CaF2 [I4/mmm] / GGA-PBE / formation energy from the elements: -3.52 eV/atom; vs measured: CaF2 (Fm-3m): formation enthalpy = -290 kcal/mol, or -4.19 eV/atom (298 K)
AgMgAlF6 [P4/nmm] / r2SCAN meta-GGA / formation energy from the elements: -3.21 eV/atom